formula  space group  method  cell volume per atom [Å³/atom]
MgCaSe2  P4/mmm, #123  vdW-DF-cx  23.6